Computed values

r²SCAN+rVV10 run on aminated monoclinic HfO2(001), with 3.8 bridging NH2 and 3.8 bridging OH per nm², loss peak (mostly the scissor of NH2 bonded to two Hf) in the infrared difference spectrum (after less before, reacting groups only, field normal to the surface, 20 cm-1 line width) of the step N-H* + SiMe3(NMe2) → N-SiMe3* + HNMe2, 1.1 nm² cell (remark: such values missed their lab check in r2SCAN+rVV10; the product may have lower forms) finished: harmonic vibrational wavenumber ν̃ = 1558 1/cm